Simulation summary

r²SCAN gives monoclinic Y$_{2}$ScRh$_{3}$Ni$_{6}$ (space group C2/m) a mean distance from Sc to its 12 nearest neighbours of 2.688 Å and a mean distance from Y to its 12 nearest neighbours of 2.751 Å.